At the HSE06 level, the orthorhombic ScCuB(100) surface [Cmcm] (5.1 Å thin film) (remark: doubtful) shows a D(E) averaged from about 0.2 eV below to about 0.2 eV above EF of 0.438 states/eV per atom.

At the HSE06 level, the orthorhombic Au8CuIn2(001) surface [Immm] (17.7 Å thin film) shows a D(E) averaged from about 0.2 eV below to about 0.2 eV above EF of 0.279 states/eV per atom.

At the PBEsol level, the orthorhombic TiNb5(100) surface [Cmmm] (9.2 Å thin film) shows a D(E) averaged from about 0.2 eV below to about 0.2 eV above EF of 1.435 states/eV per atom.

According to r²SCAN+D3(BJ), the (001) surface of Mg8Ga [I4/mmm] (8.8 Å film) (remark: doubtful) has a D(E) averaged from about 0.2 eV below to about 0.2 eV above EF of 0.484 states/eV per atom.

At the PBEsol level, the trigonal InGaTe(11-20) surface [P3m1] (6.2 Å thin film) shows a D(E) averaged from about 0.2 eV below to about 0.2 eV above EF of 0.271 states/eV per atom.

At the HSE06 level, the monoclinic Mo2AsS2(010) surface [P2_1/m] (9.5 Å thin film) shows a D(E) averaged from about 0.2 eV below to about 0.2 eV above EF of 0.248 states/eV per atom.

According to PBEsol, a thin film exposing the (10-10) face of Zr6VGa2 (approximately 13 Å thick, indexed in the ordered unit cell, with Al on the outermost Ga sites) has a D(E) averaged from about 0.2 eV below to about 0.2 eV above EF of 1.136 states/eV per atom, a DOS spin polarization near EF of 0.73 % and a maximum spin magnetic moment on a single atom of 0.075 Bohr magnetons.

At the HSE06 level, the (100) surface of Ti2IrGe2 [P4/mnc] (12.8 Å film) shows a D(E) averaged from about 0.2 eV below to about 0.2 eV above EF of 0.382 states/eV per atom.